Computed values

Compound; Symmetry; System; Functional; Remark; Binding energy to the dislocation (positive if they attract, Fermi level at mid-gap, charge 0 at the core and -1 in the bulk) [eV]
SiC; F-43m, no. 216; Ni_Si at the C core of the 90° Shockley partial dislocation, Burgers vector 1/6⟨112⟩, line along ⟨110⟩, glide plane (111), core structure: glide set, with the double-period reconstruction, one defect per 12.3 Å of line; dielectric-dependent r2SCAN hybrid on r2SCAN geometries; the same calculation in r2SCAN missed its lab check in Si; 1.24